Calculated properties

DD-PBE0 on HSE06 geometries predicts that the (Sn_In–V_Zn) defect complex in InGaZnO4 (space group #10) (Ga and Zn ordered in rows, charge 0, spin 1/2, on the In site with 6 O at a mean 2.19 Å, about C1 symmetry, nucleus: In with 6 O at 2.13 to 2.24 Å, 3.3 Å from the atom with the most spin) (remark: this charge is never the stable one; the isotropic part lacks core polarization) has an A_iso(¹¹⁵In) of -7.24 MHz and a b(¹¹⁵In) (A∥ = a + 2b) of 0.12 MHz.